Calculated properties

At the r²SCAN+rVV10 level, the reaction Ti(NMe2)4 → C8H23N4Ti* + H* (by C-H scission; Ti(NMe2)4 = tetrakis(dimethylamido)titanium) at a full inhibitor layer of acetylacetone (enol) (bound by Hacac → C5H7O2* + ½ H2; 2.5 per nm²) on clean (0001) facet of Ru (1.57 nm² periodic slab model) (remark: the inhibitors move aside, over an unknown barrier) shows a Bader charge of the reacting Ru atom at the transition state of 0.03 e, a Bader charge of the reacting C atom at the transition state of 0.52 e and a Bader charge of the reacting H atom at the transition state of -0.19 e.